Calculated properties

According to PET-OMat-S (machine-learned potential), HfIrSb [P42/mmc] has a volume of 22 Å³ per atom.